formula & space group & system & functional & remark & ε(-/0) − Ev [eV] & Ec − ε(-/0) [eV] \\
\hline
hafnon (hafnium orthosilicate) & - & As_Hf & r2SCAN with HSE06 band edges + a polaron self-interaction correction & may be too deep; a charge may not be stable; the host's gap may be too narrow; this method missed its lab check & 2.04 & 5.21 \\
monoclinic GaAl7N8 & Cm, no. 8 & Zn_Ga, alloy with an ordered atomic arrangement & r2SCAN with HSE06 band edges + a polaron self-interaction correction & the host's gap may be too narrow; this method missed its lab check & 1.25 & 3.98 \\